DFT results

DFT (PBEsol) predicts that Sc6AlGaSi4 [C2/m, monoclinic] has a V/N of 18 Å³/atom.